Computed values

nitrogen substituting for oxygen in amorphous indium gallium zinc oxide (In:Ga:Zn = 1:4:1), at an O site originally bonded to Ga at 1.80 Å, Ga at 1.81 Å, Ga at 2.03 Å; HSE06 (relaxed in HSE06) (remark: a learned potential made the glass; not checked against measurements, and a related check on crystals missed; one site in one model; includes a lasting rearrangement of the glass); trap depth Ec − Et (0/+): 0.68 eV; trap level Et − Ev (-/+): 2.25 eV; trap level Et − Ev (0/+): 2.22 eV
F in place of one Mo atom 0.6 Å below the Si-terminated Mo3Si(110) surface, F relaxes off the site; BEEF-vdW on rescaled rev-vdW-DF2 geometries (remark: the same calculation in rev-vdW-DF2 missed its lab check on pure metals; metastable, as the impurity lies lower away from the site); energy to replace one molybdenum atom with fluorine, referred to gaseous HF less half a molecule of H2 and to solid molybdenum: 1.63 eV; segregation energy relative to the equivalent site 4.1 Å below the surface (negative if this site is favored): -1.83 eV
CH2CHCHC* dissociation to CHCHCHC* + H* at the (10-11) surface of ruthenium; harmonic transition-state theory on optB88-vdW//rev-vdW-DF2 (remark: the same calculation in rev-vdW-DF2 missed its lab check on barriers); log₁₀ of the forward rate constant kf (s⁻¹) at 200 °C: 9.7; log₁₀ of the forward rate constant kf (s⁻¹) at 300 °C: 10.3; log₁₀ of the forward rate constant kf (s⁻¹) at 400 °C: 10.8; log10 of the site-normalized backward rate constant in s⁻¹ at unit coverages, 300 °C: 6.2
midpoint of the 1/6[11-2](111) slip path in a random fcc Cu0.917Pd0.083 alloy, without segregation; DFT-r2SCAN (remark: not checked against measurements); GSFE: 180 mJ/m²
a shorted capacitor of polar (Pca21) Hf0.5Zr0.5O2 (001) between O-ended RuO2(100) electrodes, 8 cation planes thick, ordered alloy, rutile RuO2 strained to fit the film, abrupt single-domain model, polarization counted from cubic fluorite, polarized from bottom to top, with one O vacancy in the outermost layer at the bottom interface, one per 79 Å², neutral cell, planes counted from the interface that the polarization points away from; r²SCAN+rVV10 (remark: not checked against measurements; the film became distorted at an interface); out-of-plane polar shift between the cation and anion sublattices at cation layer 2: 0.13 Å; out-of-plane polar shift between the cation and anion sublattices at cation layer 3: 0.21 Å; out-of-plane polar shift between the cation and anion sublattices at cation layer 4: 0.21 Å; out-of-plane polar shift between the cation and anion sublattices at cation layer 5: 0.21 Å; out-of-plane polar shift between the cation and anion sublattices at cation layer 6: 0.21 Å; out-of-plane polar shift between the cation and anion sublattices at cation layer 7: 0.20 Å
Al substituting for Si at the coincidence interface of Si-terminated CoSi2(111) with β-Si3N4(0001), one solute atom per 0.49 nm², matched at 4:1 surface cells, rotated by 0°, Si3N4 strained by -1.2% and -1.2%; RPBE (remark: not checked against measurements; an idealized interface, with no sites tried inside the Si3N4); segregation energy at the most stable site, relative to a substitutional site in bulk CoSi2 (negative = favorable segregation): -0.24 eV
gallium zinc oxide (amorphous, 1 Ga per 5 Zn), Zn atom (neighbours O at 1.98, 2.03, 2.06 and 2.08 Å; H at 1.80 Å; nearest metal Zn at 2.86 Å; 1.8 Å from the defect) at interstitial H (charge 0; as H on metal; nearest metals Zn at 1.7 Å, Zn at 1.8 Å, Zn at 3.0 Å, Zn at 3.2 Å and Zn at 3.3 Å); LAK on r²SCAN geometries (remark: a learned potential made the glass; the isotropic part lacks core polarization; this form is never the stable one in HSE06); isotropic HFCC of ⁶⁷Zn: -36.5 MHz; smallest-magnitude principal value of the ⁶⁷Zn hyperfine tensor: -22.9 MHz; principal ⁶⁷Zn hyperfine coupling constant of intermediate magnitude: -37.9 MHz; largest-magnitude principal value of the ⁶⁷Zn hyperfine tensor: -48.6 MHz
GaCl3 adsorbate on a hydroxylated monoclinic ZrO2(-111) surface with a bridging OH coverage of 4.5 per nm², coverage 0.75 per nm², intact; r²SCAN+rVV10 (remark: a bond of the surface opens); q_ads (Bader, net): -0.14 e; vacuum energy level shift on adsorption: 1.05 eV